First-principles data

Q: What does EAM (force field) give for the tetragonal Ti2Ag(110) surface (#139) (12.1 Å thin film)?
A: The γ_surf is 1.27 J/m2.

Q: What does AM05 give for the orthorhombic In3PAsSb(100) surface (#44) (8.6 Å thin film) (remark: doubtful: it includes the strain energy of another functional's geometry)?
A: The γ_surf is 0.43 J/m2.

Q: What does PBEsol give for the trigonal CuAl3(10-10) surface (#164) (9.6 Å thin film)?
A: The γ_surf is 0.77 J/m2.

Q: What does PET-OMat-S (machine-learned potential) give for the orthorhombic Fe2AlB2(100) surface (#65) (8.7 Å thin film)?
A: The γ_surf is 2.81 J/m2.